First-principles data

- wurtzite ZnO(10-10) fluorinated to 11.9 F/nm², surface Zn atom (bonded to O and 2 F, and to 2 F of the adsorbate; 2.7 Å below the adsorbate-free surface's top heavy atom) beside reacted NF3 (split into NO (with O from the slab, with no bond to the surface) and 3 × F (on Zn)), coverage 0.75 per nm²: HSE06 ΔSCF on r2SCAN+rVV10 geometries (remark: its lab check passed, but had no case like this; the surface is metastable, as it has a lower form; other products may be lower) Zn 2p3/2 chemical shift referenced to the substrate's own Zn 2p3/2 line 0.93 eV